{"compound": "KRbSn₂O₃", "space_group": "R3̄m, rhombohedral", "method": "MACE-MPA-0+D3(BJ) (machine-learned potential)", "remark": "doubtful: the cell and its end members may not have kept one structure", "enthalpy of mixing ΔH_mix from the R3̄m end members Rb₂Sn₂O₃ and K₂Sn₂O₃ [meV per atom]": 2.135}